First-principles data

LAK on r2SCAN geometries gives an H atom (neighbours Zn at 1.75 Å (which has 3 O), In at 2.13 Å (5 O); nearest O at 2.59 and 2.70 Å; H at 1.91 Å) at an O vacancy holding two H (charge +1; as two H on metals; the missing O was bonded to 3 In and 1 Zn; nearest metals Zn at 1.7 Å, In at 2.3 Å, In at 2.3 Å, In at 2.5 Å and Zn at 3.0 Å) in glassy InGaZnO4 (remark: a learned potential made the glass; the structure isn't a minimum in HSE06; this form is never the stable one in HSE06) an isotropic part of the ¹H hyperfine tensor of 526 MHz, a principal ¹H hyperfine coupling constant of least magnitude of 524 MHz, a ¹H hyperfine coupling tensor principal component (intermediate in magnitude) of 526 MHz and a largest-magnitude principal value of the ¹H hyperfine tensor of 529 MHz.